Formula; Space group; Theory; Result
Zr2CuIn; I4/mmm; r²SCAN; density of states at the Fermi energy 0.82 per eV per atom
Na3Cu(CO3)(PO4); P21/m; r2SCAN+U; E_form -2.04 eV per atom
monoclinic CuRbAsCl6; No. 5; r2SCAN+rVV10; local magnetic moment on Cu 0.60 μB
tetragonal ordered SnAs0.8P0.2; No. 139; r²SCAN; theoretical Eg 0.00 eV
tetragonal Pt12ScY3; No. 123; r²SCAN; "Pt–Pt nearest-neighbor distance 2.80 Å; NN Sc–Pt separation 2.80 Å; NN Y–Pt separation 2.88 Å"
tetragonal VCu3O4; No. 121; r²SCAN; "main component Vzz of the EFG tensor at V 0.28 ×10²¹ V/m²; V quadrupolar asymmetry parameter ηQ 0.00; V quadrupolar coupling magnitude 0.355 MHz; frequency of the uppermost V NQR line 0.076 MHz; main component Vzz of the EFG tensor at O 0.192 ×10²¹ V/m²; O quadrupolar asymmetry parameter ηQ 0.20"
orthorhombic AgPdLaSr; No. 38; r²SCAN; "Ag 4d orbital occupancy per atom 9.8; DOS-weighted average of E − EF over occupied Ag 4d states -5.27 eV"
triclinic Re3Se4Cl; No. 2; r2SCAN+rVV10; "slope of Eg versus pressure -85.1 meV/GPa; theoretical volume deformation potential of the band gap aV 2.60 eV; theoretical aV (lowest direct gap) 2.41 eV; hydrostatic bulk modulus 30.6 GPa"
triclinic Cu2PbNaCl6; No. 1; r²SCAN; "Curie point temperature 147 K; magnetic transition temperature (MFA) 250 K; θCW 250 K; magnon band width 549 meV"
orthorhombic LiSeH; No. 40; r²SCAN; "a-axis hole effective mass 0.46 m_e; c-axis hole effective mass 1.7 m_e; hole effective mass along the b axis 1.8 m_e"
orthorhombic CoLaC2; No. 38; r²SCAN; density of states at the Fermi energy 0.30 per eV per atom
monoclinic AlCu2Br6; No. 12; r2SCAN+U+rVV10; "Cu 3d orbital occupancy per atom 9.7; copper 3d band centre (filled states only, valence band top at zero) -2.43 eV; Al 3p orbital occupancy per atom 1.5; Br 4p orbital occupancy per atom 5.4; bromine 4p band centre (filled states only, valence band top at zero) -2.28 eV"
HfTa5C4; C2/m; r²SCAN; 46 component of the elastic stiffness tensor in Voigt notation -28.4 GPa
orthorhombic PtRu2Mg3Y2Gd; No. 38; r²SCAN; "average Gd Bader charge 1.31 e; average Y Bader charge 1.54 e; average Mg Bader charge 1.44 e; average Ru Bader charge -2.76 e; average Pt Bader charge -3.18 e"
Hf2InN; R3m; r²SCAN; "⟨V_Bader⟩(Hf) 14.9 Å^3; ⟨V_Bader⟩(In) 25.3 Å^3; ⟨V_Bader⟩(N) 11.8 Å^3"
hexagonal Zn3Cu2Gd; No. 191; r²SCAN; "orbital-resolved DOS at EF for Gd 5d (eV⁻¹ per Gd atom) 1.12; orbital-resolved DOS at EF for Gd 4f (eV⁻¹ per Gd atom) 0.045; orbital-resolved DOS at EF for Cu 3d (eV⁻¹ per Cu atom) 0.098; orbital-resolved DOS at EF for Zn 3d (eV⁻¹ per Zn atom) 0.010"